Crystal  Symmetry  Case  Functional  Result
Ti₂Pt₃  No. 71  -  PET-MAD-S 1.6 (machine-learned potential)  lowest zone-center optical phonon frequency (negative if imaginary) 68.42 1/cm
ZnIn2S2TeSe  P1  -  HSE06  mass density 4.842 g cm⁻³; ⟨d_NN⟩ 2.462 Å; lattice parameter a 5.705 Å; b lattice parameter 5.816 Å; c 6.971 Å; average distance from the In site to its 4 nearest neighbors 2.590 Å
Eu₂Y₄FeCu  No. 26  -  PBE+U  net magnetization 1.84 μB per atom
CoNi₃Cu₂  No. 156  -1.2% uniaxial strain along [11-20]  PBEsol  lattice parameter a 2.468 Å; c 12.17 Å; mass density 9.444 g cm⁻³; ⟨d_NN⟩ 2.435 Å; minimum distance from Co to its nearest neighbors 2.431 Å; longest Co–X distance (X = first-shell neighbor) 2.468 Å